DFT results

r2SCAN+rVV10 run on (3-aminopropyl)triethoxysilane adsorbed on Ru(0001), with a quarter layer of O in hcp hollows (2×2), 0.57 intact molecules per nm² finished: min. d(O–Ru), adsorbate O to surface Ru = 2.42 angstrom, min. d(N–Ru), adsorbate N to surface Ru = 2.25 angstrom, maximum adsorption-induced Si–O bond length change = 0.038 angstrom, maximum adsorption-induced C–O bond length change = 0.038 angstrom, maximum adsorption-induced C–N bond length change = 0.025 angstrom